First-principles data

Within HSE06 hybrid DFT, monoclinic TaLaO4 (space group P2/c) is found to have a calculated bandgap energy of 5.55 eV.
Within r²SCAN+rVV10, monoclinic NpRh2Cs2S6 (space group C2/m) is found to have a ⟨V_Bader⟩(Cs) of 34.5 Å^3, a ⟨V_Bader⟩(Rh) of 14.2 Å^3, a ⟨V_Bader⟩(Np) of 18.8 Å^3 and a ⟨V_Bader⟩(S) of 25.4 Å^3.